{"compound": "tetragonal Co2LaGeSb", "space_group": "P4/nmm", "system": "same cell size and shape as LaAg2GeSb", "method": "PBEsol+DMFT", "maximum long-time d-shell magnetic moment in the paramagnetic phase [Bohr magnetons]": 1.831, "largest instantaneous d-shell magnetic moment [Bohr magnetons]": 1.949}